Computed values

IrPtSi2 (Pmc21) was studied in r²SCAN, where its electrical resistivity at 300 K equals 22.9 micro-ohm cm.
CoPdZr4 (P4/mmm) was studied in r²SCAN (remark: doubtful; without LO-TO splitting), where its highest phonon wavenumber at q = 0 (without LO–TO splitting) equals 225 1/cm.
Ca2Ni2Zn (Immm) (under biaxial strain of +1.6% in the (100) plane, other dimensions fixed) was studied in r²SCAN, where its mean nearest-neighbour (NN) spacing equals 2.679 Å, its minimum first-shell coordination distance d_min of Zn equals 2.466 Å and its maximum first-shell Zn–neighbour separation r_max equals 2.466 Å.
Within AM05, Li2BaCdSb2 (C2/m) (remark: doubtful: this method may have relaxed the cell to another structure than the given one) is found to have a volume of 25.7 Å3/atom.